With rev-vdW-DF2//r2SCAN+rVV10, we obtain for the reaction O-H* + Ru(EtCp)2 → O-Ru(EtCp)* + EtCpH (Ru(EtCp)2 = bis(ethylcyclopentadienyl)ruthenium) at a full inhibitor layer of 1,2,4-triazole (bound by triazole + OH* → C2H2N3* + H2O; 3.4 per nm²) on amorphous SiO$_2$ film surface with an areal OH density of 4.1/nm² (surface cell area 1.45 nm²) (remark: not checked against measurements; from a constrained structure, not a true saddle; one patch of a glass that a learned potential made; the slab has a lower form) a transition-state energy (relative to the separated reactants) of 5.27 eV and an activation barrier (from the adsorbed state) of 5.98 eV.